{"formula": "CrCl3·6H2O", "sg": "C2/c, no. 15", "xc": "r²SCAN+U+rVV10", "average QTAIM charge of Cr [e]": 1.85, "average QTAIM charge of O [e]": -1.25, "average QTAIM charge of H [e]": 0.64, "average QTAIM charge of Cl [e]": -0.69}
{"formula": "Al3MnY2", "sg": "R-3m, no. 166", "xc": "DFT (r2SCAN)", "average QTAIM charge of Y [e]": 1.42, "average QTAIM charge of Mn [e]": -0.70, "average QTAIM charge of Al [e]": -0.71}
{"formula": "C36H28CuN2O2", "sg": "P-1, no. 2", "xc": "r²SCAN+rVV10", "average QTAIM charge of N [e]": -1.30, "average QTAIM charge of H [e]": 0.04, "average QTAIM charge of Cu [e]": 1.12, "average QTAIM charge of C [e]": 0.07, "average QTAIM charge of O [e]": -1.19}
{"formula": "Bi2MnPtO8", "sg": "Cmmm", "xc": "DFT (r2SCAN)", "average QTAIM charge of Bi [e]": 2.37, "average QTAIM charge of Mn [e]": 1.93, "average QTAIM charge of Pt [e]": 1.65, "average QTAIM charge of O [e]": -1.04}
{"formula": "V2PtSrO8", "sg": "P-3m1, no. 164", "xc": "DFT (r2SCAN)", "average QTAIM charge of Sr [e]": 1.71, "average QTAIM charge of Pt [e]": 1.87, "average QTAIM charge of V [e]": 2.26, "average QTAIM charge of O [e]": -1.01}
{"formula": "GaHf4N2", "sg": "Cmcm, no. 63", "xc": "DFT (r2SCAN)", "average QTAIM charge of Hf [e]": 1.44, "average QTAIM charge of Ga [e]": -1.74, "average QTAIM charge of N [e]": -2.01}
{"formula": "Sr3Ag3Ga", "sg": "C2/m", "xc": "DFT (r2SCAN)", "average QTAIM charge of Sr [e]": 1.30, "average QTAIM charge of Ag [e]": -1.14, "average QTAIM charge of Ga [e]": -0.48}
{"formula": "Sn2Fe3Ti2", "sg": "R3m, no. 160", "xc": "DFT (r2SCAN)", "average QTAIM charge of Ti [e]": 1.21, "average QTAIM charge of Fe [e]": -0.48, "average QTAIM charge of Sn [e]": -0.49}
{"formula": "ZrInCuS3", "sg": "P2_1/m, no. 11", "xc": "DFT (r2SCAN)", "average QTAIM charge of Cu [e]": 0.44, "average QTAIM charge of In [e]": 0.77, "average QTAIM charge of Zr [e]": 2.13, "average QTAIM charge of S [e]": -1.11}
{"formula": "Co5NiTe8", "sg": "F-43m, no. 216", "xc": "DFT (r2SCAN)", "average QTAIM charge of Ni [e]": 0.03, "average QTAIM charge of Co [e]": 0.17, "average QTAIM charge of Te [e]": -0.11}
{"formula": "In2Ag2SiSe6", "sg": "Cc, no. 9", "xc": "r²SCAN+rVV10", "average QTAIM charge of Ag [e]": 0.36, "average QTAIM charge of In [e]": 1.14, "average QTAIM charge of Si [e]": 2.29, "average QTAIM charge of Se [e]": -0.88}
{"formula": "TiH2Se2", "sg": "C2/m, no. 12", "xc": "r²SCAN+rVV10", "average QTAIM charge of Ti [e]": 1.71, "average QTAIM charge of H [e]": 0.00, "average QTAIM charge of Se [e]": -0.85}
{"formula": "RhCo4Ti5", "sg": "P4/mmm, no. 123", "xc": "DFT (r2SCAN)", "average QTAIM charge of Ti [e]": 1.34, "average QTAIM charge of Co [e]": -1.30, "average QTAIM charge of Rh [e]": -1.50}
{"formula": "IrNiMo", "sg": "Imm2, no. 44", "xc": "DFT (r2SCAN)", "average QTAIM charge of Mo [e]": 0.88, "average QTAIM charge of Ni [e]": -0.08, "average QTAIM charge of Ir [e]": -0.80}
{"formula": "GaRh2Ba", "sg": "R-3m, no. 166", "xc": "DFT (r2SCAN)", "average QTAIM charge of Ba [e]": 1.25, "average QTAIM charge of Rh [e]": -0.71, "average QTAIM charge of Ga [e]": 0.17}
{"formula": "BiEu2Ba2SbO", "sg": "I4mm, no. 107", "xc": "r²SCAN+rVV10", "average QTAIM charge of Ba [e]": 1.28, "average QTAIM charge of Eu [e]": 1.32, "average QTAIM charge of Bi [e]": -1.83, "average QTAIM charge of Sb [e]": -1.89, "average QTAIM charge of O [e]": -1.47}
{"formula": "HgAgRb2", "sg": "P2_1/m, no. 11", "xc": "DFT (r2SCAN)", "average QTAIM charge of Rb [e]": 0.67, "average QTAIM charge of Ag [e]": -0.73, "average QTAIM charge of Hg [e]": -0.61}
{"formula": "AgMgAs", "sg": "Pnma, no. 62", "xc": "DFT (r2SCAN)", "average QTAIM charge of Mg [e]": 1.64, "average QTAIM charge of Ag [e]": -0.13, "average QTAIM charge of As [e]": -1.52}
{"formula": "IrCd2Na3O6", "sg": "C2/m, no. 12", "xc": "DFT (r2SCAN)", "average QTAIM charge of Na [e]": 0.87, "average QTAIM charge of Cd [e]": 1.22, "average QTAIM charge of Ir [e]": 1.98, "average QTAIM charge of O [e]": -1.17}
{"formula": "In3ZnPd4", "sg": "P4/mmm, no. 123", "xc": "DFT (r2SCAN)", "average QTAIM charge of Pd [e]": -0.59, "average QTAIM charge of Zn [e]": 0.46, "average QTAIM charge of In [e]": 0.63}
{"formula": "Hf3Zr2Al", "sg": "Cmmm", "xc": "DFT (r2SCAN)", "average QTAIM charge of Hf [e]": 0.05, "average QTAIM charge of Zr [e]": 0.46, "average QTAIM charge of Al [e]": -1.06}
{"formula": "Re3YbO12", "sg": "P6_3/m, no. 176", "xc": "DFT (r2SCAN)", "average QTAIM charge of Yb [e]": 2.35, "average QTAIM charge of Re [e]": 2.97, "average QTAIM charge of O [e]": -0.94}
{"formula": "Zn3Au2Pd", "sg": "P4/mmm, no. 123", "xc": "DFT (r2SCAN)", "average QTAIM charge of Pd [e]": -0.49, "average QTAIM charge of Au [e]": -0.62, "average QTAIM charge of Zn [e]": 0.57}
{"formula": "Ga2Te5", "sg": "Cc, no. 9", "xc": "r²SCAN+rVV10", "average QTAIM charge of Ga [e]": 0.69, "average QTAIM charge of Te [e]": -0.27}